Computed values

Calculations on the gas-phase ion-pair formation e⁻ + WCpH2 → WCpH⁺ + H⁻ + e⁻ with CCSD(T)//ωB97X-D3(BJ) (remark: not checked against measurements; a ground state's spin is unsure) yield a reaction threshold energy from thermochemistry at 0 K of 8.60 eV.
Calculations on HfO2, polar orthorhombic phase (Pca21) (coherently strained (001) film, +1% biaxial, single ferroelectric domain, 1-axis long, 3-axis parallel to the fluorite-referenced polarization) with r²SCAN (remark: not checked against measurements) yield a stiffness tensor element c11 of 328 GPa, a stiffness tensor element c22 of 405 GPa, a stiffness tensor element c33 of 393 GPa, a stiffness tensor element c23 of 123 GPa, a stiffness tensor element c13 of 90 GPa and a stiffness tensor element c12 of 115 GPa.
With PBE0-D3(BJ) on r2SCAN+rVV10 geometries, we obtain for one Ne atom in amorphous ZrO2 (remark: not checked against measurements; a learned potential made the glass) an insertion energy at the most favorable site (from the gas phase, negative when bound, median across 5 cells) of 0.45 eV.
Calculations on the gas-phase reaction MoO2F2 + SiH3N(CH3)2 → MoO2(N(CH3)2)F + SiH3F with PW6B95-D3(BJ)//ωB97X-D3(BJ) (remark: not checked against measurements) yield a ΔHr(T = 298 K) of -66.6 kJ mol⁻¹.
With ωB97M-V//r2SCAN+rVV10, we obtain for adsorbed TaF5 on a bare α-Al2O3 (0001) surface (molecular adsorption, coverage 0.73 nm⁻²) (remark: not checked against measurements; counts from the monomer, though the vapour can be largely dimers) an adsorption energy E_ads (negative = exothermic) of -4.54 eV.
Calculations on B3-type GaN with cation-site occupancies of 6.25% Zn and 2.08% Mo (fully relaxed, single Ga44Zn3MoN48 SQS) with r2SCAN+rVV10 yield a volume/cation of 22.80 Å³.
With rev-vdW-DF2, we obtain for the HfI3/HfSi(210) adsorption system (Si-terminated surface, crystal axes chosen so that b < c < a) (remark: this method missed its lab check on binding energies) a G_ads (harmonic), 10 Pa, 200 °C of -3.01 eV, a G_ads (harmonic), 10 Pa, 300 °C of -2.73 eV and a G_ads (harmonic), 10 Pa, 400 °C of -2.44 eV.
With r²SCAN, we obtain for Ru at the Σ13 (510)[001] symmetric tilt grain boundary in fcc Cu (most stable site, one solute atom per 0.98 nm²) a r_min(Ru–Cu) measured from the solute of 2.63 Å, an atoms-in-molecules (AIM) charge of the Ru solute atom of -0.02 e, an on-site moment of the Ru solute by Hirshfeld population analysis of 1.38 μB and a Ru solute Voronoi volume of 14.8 Å³.